SCAN run on Mg5NbO6 [C2/m] finished: near-Fermi-level density of states (DOS, window half-width ≈ 0.4 eV) = 0.567 states/eV per atom
SevenNet-l3i5 (machine-learned potential) run on Hf4Ta4Mn3Ru5 [P-43m] finished: heat of formation = -0.46 eV per atom
DFT (r2SCAN) run on Sr4Sb2N [I4/mmm], (100) facet, 7.5 Å film finished: mean nearest-neighbour (NN) spacing = 2.828 Å, height difference between the highest and lowest nuclei in the film = 5.295 Å, minimum nearest-neighbour distance = 2.505 Å
DFT (r2SCAN) run on Ca2Cu4GeAs3 [C222], substitutional antimony impurity at the arsenic site (4-fold site), 1 in 9 finished: unit-cell parameter a = 5.810 Å, cell parameter along the b axis = 5.847 Å, length of lattice vector c = 10.43 Å, mean distance between the dopant and its 4 nearest neighbours = 2.606 Å, per-atom volume change ΔV/V_0 = 1.718 %